{"compound": "Ni3PtCo2", "space_group": "Amm2", "method": "SevenNet-0 (machine-learned potential)", "incompressibility [GPa]": 234}
{"compound": "GaAlTa2Nb2", "space_group": "P-3m1", "system": "2 + 2 superlattice", "method": "SevenNet-0 (machine-learned potential)", "incompressibility [GPa]": 167}
{"compound": "Fe4Ti2SiGe", "space_group": "P4/nmm", "system": "2 + 2 superlattice", "method": "PET-OMat-S+D3(BJ) (machine-learned potential)", "incompressibility [GPa]": 236}
{"compound": "MgZnO2", "space_group": "P4/mmm", "system": "3 + 3 superlattice", "method": "PBEsol", "incompressibility [GPa]": 173}
{"compound": "SnMgSbAs", "space_group": "Cc", "method": "PET-MAD-S 1.6+D3(BJ) (machine-learned potential)", "incompressibility [GPa]": 46}
{"compound": "CdRu2Y3", "space_group": "P4/mmm", "method": "PET-OMAD-S (machine-learned potential)", "incompressibility [GPa]": 86}
{"compound": "Co2TeSeS2", "space_group": "Pm", "system": "1 + 1 superlattice", "method": "MACE-MPA-0 (machine-learned potential)", "incompressibility [GPa]": 106}
{"compound": "SnIr3", "space_group": "Pm-3m", "method": "PET-OMAD-S (machine-learned potential)", "incompressibility [GPa]": 285}
{"compound": "rock-salt SrO", "space_group": "Fm-3m", "method": "rigid-ion Morse (force field)", "incompressibility [GPa]": 76, "lab value": "bulk modulus = 91.21 GPa (rock salt, single crystal, 298 K, adiabatic, ultrasonic pulse)"}
{"compound": "Ga2ZnCu4Mn", "space_group": "P4/mmm", "method": "MACE-MPA-0 (machine-learned potential)", "incompressibility [GPa]": 107}
{"compound": "MoWFe2Pt4", "space_group": "P4/mmm", "system": "1 + 1 superlattice", "method": "PET-OMat-S (machine-learned potential)", "incompressibility [GPa]": 219}
{"compound": "ScYN2", "space_group": "P4/mmm", "system": "3 + 3 superlattice", "method": "r2SCAN", "incompressibility [GPa]": 183}